First-principles data

SCAN run on ordered Sn0.125Si0.875C (Pm), +1.5% biaxial strain in the (001) plane (remark: doubtful) finished: CBM effective mass = 0.36 mₑ
mBJ run on KScHf2O6 (Amm2) (remark: doubtful) finished: CBM effective mass = 3.06 mₑ
PBEsol run on Ba3SnNb2O9 (P-3m1) (remark: doubtful) finished: CBM effective mass = 1.04 mₑ
SCAN run on ordered KCl0.5Br0.5 (P4/mmm) finished: CBM effective mass = 0.41 mₑ
LDA run on Sc2Ge2Se5 (P-3m1) finished: CBM effective mass = 0.23 mₑ
r2SCAN+rVV10 run on Cs2TeCl3Br3 (R3m) (remark: doubtful) finished: CBM effective mass = 0.51 mₑ
optB88-vdW run on Li2HfWO6 (R3), on the lattice of Li2TiWO6 (remark: doubtful) finished: CBM effective mass = 1.56 mₑ
PBEsol run on Rb2SBr3I3 (R3m), +3% shear strain between [0001] and [1-100] (remark: doubtful) finished: CBM effective mass = 0.25 mₑ
PBEsol run on ordered GeS0.25Se0.25Te0.5 (Pm) (remark: doubtful) finished: CBM effective mass = 0.34 mₑ
PW91 run on ordered K0.5Na0.5ZnF3 (Fm-3m), +3% uniaxial strain along [001], other dimensions held finished: CBM effective mass = 0.46 mₑ
PBEsol run on ordered ZnS0.1Se0.8Te0.1 (Cm), -3% biaxial strain in the (001) plane, other dimensions held finished: CBM effective mass = 0.11 mₑ
PBEsol run on ordered Sn0.5Si0.5O2 (R-3m), at 2 GPa finished: CBM effective mass = 0.56 mₑ
rev-vdW-DF2 run on HfZr2TiO8 (C222) finished: CBM effective mass = 0.84 mₑ
PBE run on ordered MoSe1.5Te0.5 (P3m1) finished: CBM effective mass = 0.52 mₑ
PBEsol run on ordered Ga1.5Al0.5S3 (R3) finished: CBM effective mass = 0.11 mₑ
MS2 run on Ga2CS (R3m), -2% uniaxial strain along [0001] finished: CBM effective mass = 0.32 mₑ